Computed values

Crystal	Space group	Functional	Result
orthorhombic Ti2NbSi	#63	r2SCAN meta-GGA	G 76.9 GPa; Young's modulus E 198 GPa; Poisson coefficient 0.29; mass density 5.52 g/cm^3; bulk modulus −V(∂P/∂V) 156 GPa; universal anisotropy factor A_U 0.17
LiGaSi2O6 clinopyroxene	#15	r2SCAN meta-GGA	energy above the convex hull 13 meV atom⁻¹; cohesive energy per atom 5.79 eV per atom; mass density 3.74 g/cm^3
trigonal NaZnScCl6	#163	r²SCAN+rVV10	energy above the convex hull 9 meV atom⁻¹; cohesive energy per atom 3.72 eV per atom; mass density 2.75 g/cm^3
Mn3FeN	Cmmm	r2SCAN meta-GGA	ρλ along the worst axis 33.8 ×10⁻¹⁶ Ω m²
hexagonal ordered W0.25Mo0.75S2	#187	HSE06 hybrid DFT	calculated minimum vertical gap between the valence and conduction bands 1.92 eV; calculated SOC-corrected band gap 1.37 eV; calculated direct gap E_g,dir with spin-orbit coupling included 1.65 eV
tetragonal Ca2Cu4InSn3	#115	r2SCAN meta-GGA	atomic volume 21 A^3/atom
tetragonal SrSc2Pt3	#123	r2SCAN meta-GGA	ρλ along the worst axis 13.7 ×10⁻¹⁶ Ω m²
hexagonal Ca5(PO4)3	#176	r2SCAN meta-GGA	imaginary part of the dielectric constant due to interband transitions at 0.5 eV 0.00; imaginary part of the dielectric constant due to interband transitions at 0.75 eV 0.00; imaginary part of the dielectric constant due to interband transitions at 1 eV 0.00; imaginary part of the dielectric constant due to interband transitions at 1.25 eV 0.00; imaginary part of the dielectric constant due to interband transitions at 1.5 eV 0.00; imaginary part of the dielectric constant due to interband transitions at 2 eV 0.00